DFT results

Task: estimate the LAK on r²SCAN geometries result for Si$_{3}$Ge (P-4m2 phase) in which phosphorus substitutes for 1.04% of the silicon (3.8×10²⁰ P atoms per cubic centimeter) (ordered alloy, periodic array of neutral dopants, site beside 4 Si, at the undoped r2SCAN lattice, site symmetry -42m, no spin-orbit coupling) (remark: the same calculation in HSE06 missed its lab check; another form is close in energy, and other methods may prefer it).
Answer: optical effective mass (undoped host with as many electrons in rigid bands) 0.440 m_e and unscreened plasma energy (undoped host with as many electrons in rigid bands) 1.09 eV